DFT results

Formula	Space group	Case	Method	Remark	Result
ScAlO₃ (scandium aluminate)	#146	on the lattice of GaAlO3	PBE	-	average nearest-neighbour interatomic distance 1.899 Å
Cd₃S₂Se	#156	-3% biaxial strain in the (10-10) plane, other dimensions held	PBEsol	-	average nearest-neighbour interatomic distance 2.488 Å; shortest bond length from S to its first coordination sphere 2.469 Å; maximum distance from S to its first-shell neighbors 2.486 Å
Cs₂PbCdCl₆	#123	+1% biaxial strain in the (001) plane, other dimensions held	PBEsol	-	average nearest-neighbour interatomic distance 2.873 Å; shortest bond length from Cl to its first coordination sphere 2.502 Å; maximum distance from Cl to its first-shell neighbors 2.764 Å
SnHfO₃	#87	on the lattice of GeHfO3	PBEsol	-	average nearest-neighbour interatomic distance 1.985 Å; average distance from the Sn site to its first coordination shell 2.105 Å
SrSnO₃ (strontium stannate)	#74	+2.4% uniaxial strain along [100], other dimensions held	PBE	-	average nearest-neighbour interatomic distance 2.185 Å; shortest bond length from O to its first coordination sphere 2.093 Å; maximum distance from O to its first-shell neighbors 2.112 Å
ZrHfSiGe	#47	on the lattice of ZrTiSiGe	r2SCAN	-	average nearest-neighbour interatomic distance 2.685 Å; average of the 12 shortest interatomic distances from the Hf site 2.922 Å
ReMoO₆	#90	on the lattice of WMoO6	PBEsol	-	average nearest-neighbour interatomic distance 1.823 Å; average of the 5 shortest interatomic distances from the Re site 1.851 Å
ordered Hf₀.₂Zr₀.₈N	#166	+3% uniaxial strain along [0001], other dimensions held	PBE	-	average nearest-neighbour interatomic distance 2.303 Å; shortest bond length from Hf to its first coordination sphere 2.275 Å; maximum distance from Hf to its first-shell neighbors 2.275 Å
TiTaRu₂	#123	on the lattice of TiWRu2	PBEsol	-	average nearest-neighbour interatomic distance 2.626 Å; average of the 14 shortest interatomic distances from the Ta site 2.866 Å
TaTiO₄	#65	on the lattice of TaNbO4	PBE	-	average nearest-neighbour interatomic distance 2.035 Å; average of the 6 shortest interatomic distances from the Ti site 2.055 Å
SiTe₂ (silicon ditelluride)	-	2D sheet	LDA	-	average nearest-neighbour interatomic distance 2.682 Å; distance between the outermost atomic planes 3.217 Å; lattice constant a 3.716 Å; average of the 6 shortest interatomic distances from the Si site 2.682 Å
GaS (gallium(II) sulfide)	-	2D sheet, +1.6% uniaxial strain along a shortest lattice vector	PBEsol	-	average nearest-neighbour interatomic distance 2.329 Å; distance between the outermost atomic planes 4.585 Å; shortest bond length from Ga to its first coordination sphere 2.329 Å; maximum distance from Ga to its first-shell neighbors 2.433 Å; in-plane lateral strain -0.423 %
Hf3S4Se2	-	sheet, +0.75% biaxial strain in its plane	r2SCAN	-	average nearest-neighbour interatomic distance 2.570 Å; distance between the outermost atomic planes 2.999 Å; shortest bond length from S to its first coordination sphere 2.539 Å; maximum distance from S to its first-shell neighbors 2.560 Å
α-PbO2-type titania	-	+2% biaxial strain in the (100) plane, other dimensions held	LDA	-	average nearest-neighbour interatomic distance 1.879 Å; shortest bond length from O to its first coordination sphere 1.879 Å; maximum distance from O to its first-shell neighbors 2.090 Å
Sn₂GeSiO₈	#47	+1.6% uniaxial strain along [100], other dimensions held	PBE	-	average nearest-neighbour interatomic distance 1.946 Å; shortest bond length from Si to its first coordination sphere 1.915 Å; maximum distance from Si to its first-shell neighbors 1.959 Å
CuIn₂GeO₆	#187	+3% biaxial strain in the (11-20) plane, other dimensions held	LDA	-	average nearest-neighbour interatomic distance 1.966 Å; shortest bond length from In to its first coordination sphere 2.125 Å; maximum distance from In to its first-shell neighbors 2.440 Å
NbS₂ (niobium disulphide)	-	2D sheet	PBE	-	average nearest-neighbour interatomic distance 2.483 Å; distance between the outermost atomic planes 3.122 Å; lattice constant a 3.345 Å; average of the 6 shortest interatomic distances from the Nb site 2.483 Å
ordered TiGe₀.₅Si₁.₅	#39	on the lattice of W2GeSi3	r2SCAN	-	average nearest-neighbour interatomic distance 2.594 Å; average of the 10 shortest interatomic distances from the Ti site 2.643 Å
YSc₄InN₆	#8	-4.5% uniaxial strain along [010], other dimensions held	r2SCAN	-	average nearest-neighbour interatomic distance 2.200 Å; shortest bond length from N to its first coordination sphere 2.178 Å; maximum distance from N to its first-shell neighbors 2.462 Å
AgCuO	P4322	on the lattice of InCuO	r2SCAN	-	average nearest-neighbour interatomic distance 2.004 Å; average of the 2 shortest interatomic distances from the Ag site 2.277 Å
MnSe₂ (manganese diselenide)	#205	+3% biaxial strain in the (001) plane, other dimensions held	PBEsol	not the ground state	average nearest-neighbour interatomic distance 2.420 Å; shortest bond length from Se to its first coordination sphere 2.420 Å; maximum distance from Se to its first-shell neighbors 2.616 Å
Cd5S2SeTe2	R3m	+2% biaxial strain in the (0001) plane, other dimensions held	PBEsol	-	average nearest-neighbour interatomic distance 2.649 Å; shortest bond length from Cd to its first coordination sphere 2.549 Å; maximum distance from Cd to its first-shell neighbors 2.838 Å
NbReP	#62	on the lattice of NbMnP	PBE	-	average nearest-neighbour interatomic distance 2.394 Å; average of the 12 shortest interatomic distances from the Re site 2.648 Å
PtInAl	#216	+3.6% biaxial strain in the (001) plane, other dimensions held	PBEsol	-	average nearest-neighbour interatomic distance 2.730 Å; shortest bond length from Pt to its first coordination sphere 2.730 Å; maximum distance from Pt to its first-shell neighbors 2.730 Å